DFT results

crystal & symmetry & method & result \\
\hline
Co3 Fe2 Mn1 & P$\bar{3}$m1 & r²SCAN & site magnetic moment (max.) 3.26 μB; J$_{s}$ 2.36 T; magnitude of the spin polarization at the Fermi level 78 %; FM stabilisation energy against the most favourable competing order 210 meV per magnetic atom \\
Pt3 Y7 (0001) surface & P6$_{3}$mc & r²SCAN & surface energy γ 1.07 J m⁻² \\
C3 Cs2 O9 Sr2 & I2$_{1}$3 & HSE06 & theoretical lowest direct bandgap 6.52 eV; theoretical band gap in the presence of spin-orbit coupling 6.52 eV \\
Fe3 Ga1 Ni4 (114) surface & I4/mmm & RPBE & energy of adsorption of OH (GGA-RPBE) -0.38 eV; chlorine adsorption energy calculated with the RPBE functional -1.22 eV; RPBE ΔΔE_ads (Cl − OH) -0.836 eV \\
Cu1 O3 Ta1 & C2/m & HSE06 & net spin moment 0.00 μB/atom \\
Ag2GeSeS2 & Cmc21 & r²SCAN & ε$_{elec}$ from r2SCAN 7.91 \\
Ag1 Al5 Sc1 & P4/mmm & r²SCAN & G 43 GPa; modulus of elasticity in tension 112 GPa \\
Pd1 Ti2 V1 & P4/mmm & r²SCAN & mean energy for a set of vacant lattice sites 2.04 eV \\